LuAgO (lutetium silver oxide) in P4/nmm; MS2 (remark: doubtful: it includes the strain energy of another functional's geometry); ΔE$_{f}$ -2.05 eV/atom
MgCu2Zn in P4/mmm; PBEsol; frequency of the lowest Γ-point optical mode (negative values denote imaginary frequencies) 102.0 1/cm
stannite-type Ag2ZnGeS4; r2SCAN; ΔE$_{f}$ -0.47 eV/atom; vs measured: Ag2ZnGeS4 (phase not stated): formation enthalpy = -449.2 kJ/mol (298.15 K, from equilibrium with GeS, GeS2 and ZnS, extrapolated from about 500 K, EMF of galvanic cells)
BaNi2Ga2 in I4/mmm; r2SCAN; ΔE$_{f}$ -0.23 eV/atom
Na$_{2}$MoBr$_{6}$ (sodium molybdenum bromide) in R$\bar{3}$, ε = -4.5% along [11$\bar{2}$0], all other strain components zero; PBEsol+SOC; magnetic moment 0.22 μB/atom
NbReSeTe$_{3}$ in P3m1; optB88-vdW (remark: doubtful: it includes the strain energy of another functional's geometry); ΔE$_{f}$ -0.24 eV/atom
ScB$_{3}$As$_{4}$ in P$\bar{4}$m2; GFN1-xTB (tight binding) (remark: doubtful: it relaxed to a cell whose proportions differ from the given one's by over 8%); computed band gap 0.19 eV
vacancy-ordered double perovskite cesium zirconium bromide; PBEsol; ΔE$_{f}$ -1.83 eV/atom; vs measured: formation enthalpy = -1665 kJ/mol (298 K)
MnCo$_{2}$In$_{3}$ intermetallic in Cmmm; PBEsol; compression modulus 111 GPa
Ir$_{5}$ZnAl$_{4}$ intermetallic in P4/mmm; BEEF-vdW; DOS within ~0.2 eV of E$_{F}$ 0.136 states/eV per atom
InAl$_{5}$P$_{4}$As$_{2}$ in P3m1; r2SCAN; density ρ 3.275 g/cc; average nearest-neighbour interatomic distance 2.407 angstrom; lattice parameter along the a axis 3.964 angstrom; c 19.51 angstrom; average As-site bond length (4 nearest neighbors) 2.479 angstrom
In$_{2}$C$_{3}$N$_{6}$ in C2/m, ε = +3% along [100], all other strain components zero; HSE06; average nearest-neighbour interatomic distance 1.383 angstrom; minimum first-shell coordination distance d$_{min}$ of C 1.181 angstrom; distance from carbon to the furthest atom in its first coordination sphere 1.272 angstrom
Sb$_{2}$Sc$_{2}$SeS$_{3}$Te$_{2}$ in Cm; r2SCAN+D3(BJ); mean interatomic distance between selenium and its 3 nearest neighbouring atoms 2.693 angstrom; mean interatomic distance between sulfur and its 3 nearest neighbouring atoms 2.611 angstrom
Cs$_{3}$LaLu$_{2}$S$_{6}$ (cesium lanthanum lutetium sulfide) in Cm; r2SCAN; average Lu-site bond length (6 nearest neighbors) 2.733 angstrom
NiAuAl$_{2}$ intermetallic in R3m; r2SCAN (remark: without LO-TO splitting); highest phonon wavenumber at q = 0 (without LO–TO splitting) 361 1/cm
Ti$_{2}$Pt$_{2}$GeSi in R3m, (0001) in-plane biaxial strain of -1%; PBEsol; computed band gap 0.84 eV
LiCdInSe$_{3}$ (lithium cadmium indium selenide) in Cm, (001) in-plane biaxial strain of -1.2%; MACE-MPA-0 (machine-learned potential); volume 27.6 Å^3/atom
Hg$_{3}$As$_{2}$I$_{2}$ in C2/m, at p = 2 GPa; r2SCAN+D3(BJ) (remark: without LO-TO splitting); highest phonon wavenumber at q = 0 (without LO–TO splitting) 231 1/cm
Pt3In2Cu in P-3m1; HISS; DOS within ~0.2 eV of E$_{F}$ 0.263 states/eV per atom
CaZn$_{2}$ intermetallic in Imma; r2SCAN+D3(BJ) (remark: doubtful: it includes the strain energy of another functional's geometry); ΔE$_{f}$ -0.31 eV/atom; vs measured: formation enthalpy = -22.5 kcal/mol (298 K)
CdHgZn$_{2}$Te$_{2}$Se$_{2}$ in P2; PBEsol; volume 28.0 Å^3/atom
Ca2Mg4Te5S in C2/m; DSH; computed band gap 2.06 eV
CdIr$_{2}$Sn$_{2}$ intermetallic in P$\bar{3}$m1, (0001) in-plane biaxial strain of +3%; CHGNet 0.3.0 (machine-learned potential); volume 20.5 Å^3/atom
Sc4As3N in Pm-3m; LDA (remark: doubtful: it includes the strain energy of another functional's geometry); ΔE$_{f}$ -1.30 eV/atom
YAlOSe$_{2}$ in P4/nmm; HSE06; density ρ 5.041 g/cc; average nearest-neighbour interatomic distance 2.308 angstrom; lattice parameter along the a axis 3.852 angstrom; c 12.87 angstrom; average Al-site bond length (6 nearest neighbors) 2.623 angstrom
RbK2TeH in P4/mmm; PBEsol; computed band gap 2.64 eV
SbTeSe in C2/m; PBEsol; volume 29.0 Å^3/atom
Li$_{3}$PTeSe$_{3}$ in Cm; MVS; directionally averaged hole effective mass (harmonic mean) 1.196 m0
BaSrCa2O2Se2 in P3m1; MACE-MPA-0 (machine-learned potential); frequency of the lowest Γ-point optical mode (negative values denote imaginary frequencies) 49.46 1/cm
ZrNbWPd in Immm, -2% uniaxial strain along [010]; optB88-vdW; DOS within ~0.2 eV of E$_{F}$ 0.741 states/eV per atom
PdPtSb in F-43m; PET-MAD-S 1.6 (machine-learned potential); frequency of the lowest Γ-point optical mode (negative values denote imaginary frequencies) 132.3 1/cm
BaSrF4 in P4/nmm, 2 + 2 superlattice; PET-MAD-S 1.6 (machine-learned potential); mean phonon thermal conductivity κ$_{ph}$ at a temperature of 300 K 4.861 W/m·K; phonon thermal conductivity κ$_{ph}$ in the plane normal to c at room temperature 5.566 W/m·K; lattice thermal conductivity parallel to c (300 K) 3.451 W/m·K; average lattice thermal conductivity of the isotopically pure crystal at room temperature 4.869 W/m·K